Computed values

Al(C2H5)3Cl(ads) on RuAl(100) with Al termination was studied in rev-vdW-DF2 (remark: a pose with a barely broken bond is lower; some starts fell apart, so it may be short-lived), where its closest C(ads)–Al(surf) contact equals 2.53 Å, its closest Cl(ads)–Al(surf) contact equals 2.38 Å, its d_max(Al-C) within the adsorbate equals 2.03 Å, its longest C-C bond length in the adsorbate equals 1.54 Å and its adsorbate Al–Cl bond length equals 2.39 Å.
CH2NCH2CH2N adsorbed on the Al/Ni-terminated NiAl(110) surface was studied in rev-vdW-DF2, where its closest C(ads)–Al(surf) contact equals 2.03 Å, its closest N(ads)–Al(surf) contact equals 1.90 Å, its closest N(ads)–Ni(surf) contact equals 1.99 Å, its d_max(C-N) within the adsorbate equals 1.48 Å and its carbon–carbon bond length in the adsorbate equals 1.53 Å.
Within rev-vdW-DF2, Al(iPr-amd)(CH3)2 adsorbed on Al-terminated θ-CuAl2(001) (iPr-amd: N,N'-diisopropylacetamidinate) is found to have a closest C(ads)–Al(surf) contact of 2.15 Å, a closest N(ads)–Al(surf) contact of 2.00 Å, a d_max(Al-C) within the adsorbate of 2.52 Å, a longest C-C bond length in the adsorbate of 1.53 Å, a d_max(Al-N) within the adsorbate of 2.01 Å and a d_max(C-N) within the adsorbate of 1.56 Å.
C2H2 adsorbed on the Al/Sc-terminated Al3Sc(111) surface was studied in rev-vdW-DF2, where its closest C(ads)–Al(surf) contact equals 2.02 Å, its closest C(ads)–Sc(surf) contact equals 2.42 Å, its adsorbate C–H bond length equals 1.10 Å and its carbon–carbon bond length in the adsorbate equals 1.37 Å.